Task: estimate the r²SCAN result for the neutral niobium vacancy (V_Nb) in ordered Ta0.5Nb0.5N [P-3m1] (36-atom host supercell, chemical potentials taken from the elemental phases).
Answer: defect formation energy 2.69 eV

Q: What does MACE-MPA-0+D3(BJ) (machine-learned potential) give for the neutral sulfur vacancy (V_S) (next to 3 Hf) in HfPt2S2Se4 [P3m1] (36-atom host supercell, chemical potentials taken from the elemental phases)?
A: The defect formation energy is 4.00 eV.

Task: estimate the HSE result for Ag3ZnIn3 intermetallic [P63/mmc] (remark: doubtful: it includes the strain energy of another functional's geometry).
Answer: formation energy 0.01 eV per atom

Q: What does GGA-PBEsol give for In5AlAs3Sb3 [Amm2] (remark: without LO-TO splitting)?
A: The highest-frequency Γ mode without LO–TO splitting is 196 cm⁻¹.